{"compound": "tetragonal HfTiN2(110) surface", "space_group": "P4/mmm", "system": "8.7 Å film", "method": "r²SCAN", "density of states within about 0.2 eV of the Fermi energy [states/eV per atom]": 0.432}
{"compound": "trigonal BaSrPt2As2", "space_group": "P-3m1", "system": "Ca incorporated on the Ba sublattice, 1 in 4", "method": "GGA-PBEsol", "remark": "doubtful", "density of states within about 0.4 eV of the Fermi energy [states/eV per atom]": 0.500}
{"compound": "tetragonal MnFe2Co(110) surface", "space_group": "P4mm", "system": "3.9 Å film", "method": "GGA-PBEsol", "density of states within about 0.2 eV of the Fermi energy [states/eV per atom]": 1.194, "spin polarization near the Fermi level [%]": -41.62, "maximum atom-resolved spin moment [μ_B]": 3.519}
{"compound": "HfGe2", "space_group": "Cmcm", "method": "MACE-MPA-0 (machine-learned potential)", "heat of formation [eV atom⁻¹]": -0.5}
{"compound": "trigonal VS2", "space_group": "P-3m1", "system": "2D sheet, 2 layers", "method": "r2SCAN+D3(BJ)", "work function φ [eV]": 5.6}
{"compound": "tetragonal HfZrTi2N4", "space_group": "I4/mmm", "system": "Mo incorporated on the Hf sublattice, 1 in 4", "method": "GGA-PBEsol", "lattice parameter a [angstrom]": 4.379, "lattice constant c [angstrom]": 8.735, "mean dopant-site bond length (CN = 6) [angstrom]": 2.190, "lattice volume change on a per-atom basis [%]": -1.011}
{"compound": "rhombohedral ScTaC2(11-20) surface", "space_group": "R-3m", "system": "9.5 Å film", "method": "GGA-PBE", "work function φ [eV]": 3.7}
{"compound": "orthorhombic TiTaC", "space_group": "Imma", "system": "Nb incorporated on the Ti sublattice, 1 in 8", "method": "GGA-PBEsol", "lattice parameter a [angstrom]": 6.280, "unit cell dimension b [angstrom]": 6.285, "lattice constant c [angstrom]": 8.046, "mean dopant-site bond length (CN = 3) [angstrom]": 2.176, "lattice volume change on a per-atom basis [%]": 0.300}
{"compound": "orthorhombic Al2GaAs3(010) surface", "space_group": "Imm2", "system": "6.1 Å film", "method": "HSE06@PBE", "computed E_g (direct) [eV]": 1.406}
{"compound": "orthorhombic Al2O3(010) surface", "space_group": "Pnnm", "system": "19.4 Å film", "method": "PBE+D3(BJ)", "CBM depth below vacuum [eV]": 4.2, "expt.": "Al2O3 (phase not stated): electron affinity = 1.92 eV"}
{"compound": "Hg2Zn3S5", "space_group": "R3m", "system": "(11-20) surface, 5.9 Å film", "method": "GGA-PBEsol", "CBM depth below vacuum [eV]": 4.2}
{"compound": "orthorhombic HfPtGe2(100) surface", "space_group": "Pmn2_1", "system": "3.9 Å film", "method": "rev-vdW-DF2", "remark": "doubtful: it includes the strain energy of another functional's geometry", "surface formation energy [J/m2]": 1.4}
{"compound": "monoclinic FeCoNi(100) surface", "space_group": "C2/m", "system": "6.0 Å film", "method": "GGA-PBEsol", "work function φ [eV]": 5.1}
{"compound": "tetragonal Sr2ZrTiO6", "space_group": "I4/m", "system": "neutral O vacancy defect (site 2 of 2), 40-atom cell", "method": "r2SCAN+D3(BJ)", "remark": "doubtful: the moment doesn't fit the electron count, so bands are partly filled on this k-mesh", "net spin magnetisation per cell [μ_B]": 1.73, "maximum atom-resolved spin moment [μ_B]": 0.146}
{"compound": "rhombohedral Ga4AlAs5", "space_group": "R3m", "method": "optB88-vdW", "remark": "doubtful: it includes the strain energy of another functional's geometry", "heat of formation [eV atom⁻¹]": -0.4}
{"compound": "orthorhombic MoSeTe", "space_group": "Pmn2_1", "method": "MS2", "density of states within about 0.4 eV of the Fermi energy [states/eV per atom]": 0.286}
{"compound": "α-Ga2O3", "space_group": "R-3c", "method": "HSE06@PBE", "computed band gap [eV]": 4.0, "expt.": "band gap = 5.1 eV (α, corundum)"}
{"compound": "cubic SrMg(110) surface", "space_group": "Pm-3m", "system": "14.8 Å film", "method": "GGA-PBE", "density of states within about 0.2 eV of the Fermi energy [states/eV per atom]": 0.971}
{"compound": "tetragonal ZrTiC2(110) surface", "space_group": "P4/mmm", "system": "9.1 Å film", "method": "r²SCAN", "density of states within about 0.2 eV of the Fermi energy [states/eV per atom]": 0.131}
{"compound": "α-cristobalite SiO2(001) surface", "system": "12.4 Å film", "method": "PW91", "remark": "doubtful: it includes the strain energy of another functional's geometry", "surface formation energy [J/m2]": 1.9, "expt.": "SiO2 (phase not stated): mean surface energy = 0.287 J/m² (surface free energy in vacuo)"}
{"compound": "As4S3Se3", "system": "neutral As antisite on the S site (site 2 of 3) in a sheet, 30-atom cell, from the pure elements", "method": "GGA-PBE", "energy of formation [eV]": 1.1}
{"compound": "tetragonal Na4Ag4SeSTe2", "space_group": "I4mm", "method": "PET-MAD-S 1.6 (machine-learned potential)", "compression modulus [GPa]": 36}
{"compound": "cubic GaN", "system": "Eu incorporated on the Ga sublattice, 1 in 16", "method": "GGA-PBE", "maximum atom-resolved spin moment [μ_B]": 6.054}
{"compound": "monoclinic AgInI4", "space_group": "P2/m", "system": "2D sheet, 1 layer", "method": "PBE+D3", "heat of formation [eV atom⁻¹]": -0.7}